Simulation summary

When Ca<sub>2</sub>Pd<sub>3</sub>Ga<sub>4</sub> in Cmce is calculated with r2SCAN meta-GGA, the average Bader charge of Ca is 1.37 e, the average Bader charge of Pd is -0.91 e and the average Bader charge of Ga is 0.00 e.
When NaAgPuBr<sub>6</sub> in P-31c is calculated with r²SCAN+U, the average Bader charge of Na is 0.87 e, the average Bader charge of Ag is 0.60 e, the average Bader charge of Pu is 2.09 e and the average Bader charge of Br is -0.59 e.
We ran r2SCAN meta-GGA on MnPd<sub>12</sub>Sn<sub>3</sub> in P4/mmm and found that its average Bader charge of Mn is 0.97 e, its average Bader charge of Pd is -0.30 e and its average Bader charge of Sn is 0.88 e.
We ran r2SCAN meta-GGA on Ca<sub>2</sub>MgPt<sub>4</sub>Ge<sub>3</sub> in P-4m2 and found that its average Bader charge of Ca is 1.45 e, its average Bader charge of Mg is 1.58 e, its average Bader charge of Pt is -1.27 e and its average Bader charge of Ge is 0.19 e.
When Sr<sub>2</sub>Cu<sub>2</sub>Au in C2/m is calculated with r2SCAN meta-GGA, the average Bader charge of Sr is 1.33 e, the average Bader charge of Cu is -0.72 e and the average Bader charge of Au is -1.23 e.
When Na3CrO4 in P21 is calculated with r²SCAN+U, the average Bader charge of Na is 0.88 e, the average Bader charge of Cr is 2.09 e and the average Bader charge of O is -1.18 e.
We ran r2SCAN meta-GGA on RbCuCdO<sub>2</sub> in P2/c and found that its average Bader charge of Rb is 0.85 e, its average Bader charge of Cu is 0.48 e, its average Bader charge of Cd is 1.06 e and its average Bader charge of O is -1.19 e.
We ran r²SCAN+rVV10 on Ga<sub>3</sub>I<sub>2</sub>Br in Cmcm and found that its average Bader charge of Ga is 0.50 e, its average Bader charge of I is -0.46 e and its average Bader charge of Br is -0.57 e.
When CaMnCoGe<sub>2</sub> in I-4m2 is calculated with r2SCAN meta-GGA, the average Bader charge of Ca is 1.40 e, the average Bader charge of Mn is 0.47 e, the average Bader charge of Co is -0.19 e and the average Bader charge of Ge is -0.84 e.
We ran r2SCAN meta-GGA on Sr<sub>5</sub>Au<sub>2</sub>O<sub>8</sub> in I4/mmm and found that its average Bader charge of Sr is 1.59 e, its average Bader charge of Au is 0.96 e and its average Bader charge of O is -1.23 e.
We ran r²SCAN+U on TlNpSnCl<sub>6</sub> in P-31c and found that its average Bader charge of Tl is 0.80 e, its average Bader charge of Np is 2.11 e, its average Bader charge of Sn is 1.37 e and its average Bader charge of Cl is -0.71 e.
When CsPt<sub>2</sub>B<sub>2</sub> in C2/m is calculated with r2SCAN meta-GGA, the average Bader charge of Cs is 0.78 e, the average Bader charge of Pt is -0.51 e and the average Bader charge of B is 0.12 e.